Calculated properties

RhNiSi4 (space group R-3m) | DFT-PBEsol | elastic constant C33: 269.1 GPa | elastic constant C44: 44.56 GPa | Poisson's ratio (Hill average): 0.374 | longitudinal speed of sound in a polycrystal: 6.520 km/s | transverse speed of sound in a polycrystal: 2.928 km/s | elastic Debye temperature: 408.3 K
HfPtCuSi2 (space group I-4m2, no. 119) | DFT-PBEsol | elastic constant C33: 311.5 GPa | elastic constant C44: 81.20 GPa | Poisson's ratio (Hill average): 0.334 | longitudinal speed of sound in a polycrystal: 5.000 km/s | transverse speed of sound in a polycrystal: 2.498 km/s | elastic Debye temperature: 340.1 K
SrIn2Ag3 (space group P6/mmm, no. 191) | DFT-PBEsol | elastic constant C33: 132.2 GPa | elastic constant C44: 30.25 GPa | Drude plasma energy (mean over directions): 5.030 eV | Drude plasma energy (in the basal plane): 4.371 eV | Drude plasma energy (along c): 6.140 eV | resistivity times mean free path, ρλ (mean over directions): 14.96 10⁻¹⁶ Ω m²
PdCu2Sn2 (space group P-6m2, no. 187) | DFT (LDA) | elastic constant C33: 254.8 GPa | elastic constant C44: 30.87 GPa | Poisson's ratio (Hill average): 0.362 | longitudinal speed of sound in a polycrystal: 4.324 km/s | transverse speed of sound in a polycrystal: 2.012 km/s | elastic Debye temperature: 260.6 K
In5ScN6 (space group P31m, no. 157) | DFT-PBEsol | elastic constant C33: 206.0 GPa | elastic constant C44: 47.24 GPa | Poisson's ratio (Hill average): 0.337 | longitudinal speed of sound in a polycrystal: 5.670 km/s | transverse speed of sound in a polycrystal: 2.811 km/s | elastic Debye temperature: 378.8 K
D019 YMg3 (space group P63/mmc) | DFT-PBEsol | elastic constant C33: 90.15 GPa | elastic constant C44: 19.37 GPa | Poisson's ratio (Hill average): 0.286 | longitudinal speed of sound in a polycrystal: 5.074 km/s | transverse speed of sound in a polycrystal: 2.775 km/s | elastic Debye temperature: 317.5 K
Ti3Pt2Ga (space group P4/mmm, no. 123) | HSEsol | elastic constant C33: 305.1 GPa | elastic constant C44: 121.8 GPa | Poisson's ratio (Hill average): 0.313 | longitudinal speed of sound in a polycrystal: 5.202 km/s | transverse speed of sound in a polycrystal: 2.715 km/s | elastic Debye temperature: 367.8 K
MgAu2Se4 (space group I41/a) | DFT-PBEsol | elastic constant C33: 122.1 GPa | elastic constant C44: 23.53 GPa | Poisson's ratio (Hill average): 0.333 | longitudinal speed of sound in a polycrystal: 3.397 km/s | transverse speed of sound in a polycrystal: 1.701 km/s | elastic Debye temperature: 203.8 K
LaPdAl4Ge2 (space group R-3m) | DFT-PBEsol | elastic constant C33: 154.6 GPa | elastic constant C44: 43.44 GPa | Poisson's ratio (Hill average): 0.283 | longitudinal speed of sound in a polycrystal: 5.358 km/s | transverse speed of sound in a polycrystal: 2.947 km/s | elastic Debye temperature: 359.8 K
FrKF2 (space group R-3m) | DFT-PBEsol | elastic constant C33: 41.99 GPa | elastic constant C44: 16.24 GPa | Poisson's ratio (Hill average): 0.289 | longitudinal speed of sound in a polycrystal: 2.905 km/s | transverse speed of sound in a polycrystal: 1.582 km/s | elastic Debye temperature: 184.1 K
LaRhNiP2 (space group I-4m2, no. 119) | DFT-PBEsol | elastic constant C33: 201.0 GPa | elastic constant C44: 89.82 GPa | Drude plasma energy (mean over directions): 3.888 eV | Drude plasma energy (in the basal plane): 3.149 eV | Drude plasma energy (along c): 5.052 eV | resistivity times mean free path, ρλ (mean over directions): 13.13 10⁻¹⁶ Ω m²
ordered In0.75Ga0.25Sb (space group P-4m2, no. 115) | hybrid DFT (HSE06) | elastic constant C33: 70.12 GPa | elastic constant C44: 32.66 GPa | Poisson's ratio (Hill average): 0.264 | Vickers hardness (empirical estimate): 3.867 GPa | longitudinal speed of sound in a polycrystal: 3.783 km/s | transverse speed of sound in a polycrystal: 2.142 km/s
TaMoC2 (space group P-6, no. 174) | DFT-PBEsol (remark: doubtful: two programs disagree under PBEsol) | elastic constant C33: 650.6 GPa
ScIn2GaO6 (space group P-6m2, no. 187) | DFT-PBEsol | elastic constant C33: 264.3 GPa | elastic constant C44: 75.58 GPa | Poisson's ratio (Hill average): 0.329 | longitudinal speed of sound in a polycrystal: 6.625 km/s | transverse speed of sound in a polycrystal: 3.342 km/s | elastic Debye temperature: 485.3 K
MgHgZn2Se4 (space group I-42m, no. 121) | DFT-PBEsol | elastic constant C33: 77.32 GPa | elastic constant C44: 27.58 GPa | Poisson's ratio (Hill average): 0.340 | longitudinal speed of sound in a polycrystal: 3.842 km/s | transverse speed of sound in a polycrystal: 1.890 km/s | elastic Debye temperature: 216.8 K
HfV2SiC4 (space group P3m1, no. 156) | DFT-PBEsol | elastic constant C33: 281.7 GPa | elastic constant C44: 5.14 GPa | Poisson's ratio (Hill average): 0.434
Al4NP2Bi (space group P-4m2, no. 115) | DFT-PBEsol | elastic constant C33: 92.10 GPa | elastic constant C44: 30.71 GPa | Poisson's ratio (Hill average): 0.358 | longitudinal speed of sound in a polycrystal: 5.340 km/s | transverse speed of sound in a polycrystal: 2.514 km/s | elastic Debye temperature: 313.5 K
TiRhPtAl (space group I-4m2) | DFT-PBEsol | elastic constant C33: 324.3 GPa | elastic constant C44: 85.71 GPa | Poisson's ratio (Hill average): 0.328 | longitudinal speed of sound in a polycrystal: 5.500 km/s | transverse speed of sound in a polycrystal: 2.786 km/s | elastic Debye temperature: 383.3 K
YCuS2 (space group P-42_1m, no. 113) | DFT-PBEsol | elastic constant C33: 110.5 GPa | elastic constant C44: 27.00 GPa | Poisson's ratio (Hill average): 0.345 | longitudinal speed of sound in a polycrystal: 5.236 km/s | transverse speed of sound in a polycrystal: 2.544 km/s | elastic Debye temperature: 314.4 K
Ga5N4As (space group I-4m2, no. 119) | DFT-PBEsol | elastic constant C33: 193.8 GPa | elastic constant C44: 88.21 GPa | Poisson's ratio (Hill average): 0.297 | Vickers hardness (empirical estimate): 10.48 GPa | longitudinal speed of sound in a polycrystal: 6.311 km/s | transverse speed of sound in a polycrystal: 3.394 km/s
SrCaHg2Sn2 (space group P3m1, no. 156) | DFT (r2SCAN) | elastic constant C33: 51.86 GPa | elastic constant C44: 35.34 GPa | Poisson's ratio (Hill average): 0.245 | longitudinal speed of sound in a polycrystal: 3.265 km/s | transverse speed of sound in a polycrystal: 1.897 km/s | elastic Debye temperature: 206.9 K
TiAlSb (space group P4/nmm, no. 129) | DFT-PBEsol | elastic constant C33: 144.6 GPa | elastic constant C44: 34.65 GPa | Drude plasma energy (mean over directions): 4.359 eV | Drude plasma energy (in the basal plane): 4.812 eV | Drude plasma energy (along c): 3.269 eV | resistivity times mean free path, ρλ (mean over directions): 11.10 10⁻¹⁶ Ω m²
Y2HfAs3 (space group P-3m1, no. 164) | hybrid DFT (HSE06) | elastic constant C33: 165.1 GPa | elastic constant C44: 84.54 GPa | Poisson's ratio (Hill average): 0.223 | longitudinal speed of sound in a polycrystal: 5.111 km/s | transverse speed of sound in a polycrystal: 3.050 km/s | elastic Debye temperature: 355.5 K
La2Rh3Ge (space group R-3m) | DFT-PBEsol | elastic constant C33: 264.4 GPa | elastic constant C44: 13.35 GPa | Poisson's ratio (Hill average): 0.376